| Formula | Space group | System | Theory | Remark | Result |
|---|---|---|---|---|---|
| Sr4GeSeCl2 | P2/m | - | r²SCAN | doubtful: the gap is so narrow that the bands may be inverted | direction-averaged hole mass m_h (harmonic mean) 0.270 m_e |
| Ca₆HfS₈ | Fm-3m, No. 225 | uniaxial strain ∥ [111]: -1.5% | PBEsol | - | direction-averaged hole mass m_h (harmonic mean) 0.599 m_e; total energy per atom referenced to zero strain 1.330 meV per atom; uniaxial stress σ (positive in tension) -1.135 GPa |
| CsSnH | P2₁/m, No. 11 | - | BEEF-vdW | - | direction-averaged hole mass m_h (harmonic mean) 1.425 m_e; G_Hill 4.94 GPa; VRH-averaged elastic modulus E 12.79 GPa; Voigt-Reuss-Hill Poisson ratio ν_VRH 0.295; aggregate compressional wave velocity V_P 2.113 km s⁻¹ |
| YInAl₂N₄ | C2/m, No. 12 | - | r²SCAN | doubtful: two programs disagree under PBEsol | direction-averaged hole mass m_h (harmonic mean) 1.002 m_e |
| CO₂ | P4₂/mnm, No. 136 | - | rev-vdW-DF2 | doubtful | direction-averaged hole mass m_h (harmonic mean) 2.951 m_e |
| MgCl2 | - | sheet | TASK | - | direction-averaged hole mass m_h (harmonic mean) 1.101 m_e |
| Al2PAs | Pmn21 | -2.4% uniaxial strain along [010] | PBEsol | - | direction-averaged hole mass m_h (harmonic mean) 0.374 m_e; total energy per atom referenced to zero strain 4.472 meV per atom; uniaxial stress σ (positive in tension) -2.702 GPa |
| ordered SnSe₀.₅Te₀.₅ | Pmn2₁, No. 31 | uniaxial strain ∥ [100]: +1.6% | LDA | - | direction-averaged hole mass m_h (harmonic mean) 0.213 m_e |